[HSE06 ΔSCF on r2SCAN geometries] α-quartz SiO2, Ge–K defect pair (Ge_Si–K_i), charge +1, atom: K with 9 O at 2.42 to 3.22 Å, 3 Si at 2.92 to 3.08 Å and 1 Ge at 3.07 Å, part of the defect (remark: such values missed their lab check, which had only other elements): core-level K 2p binding-energy shift (relative to interstitial K at charge +1) = -0.03 eV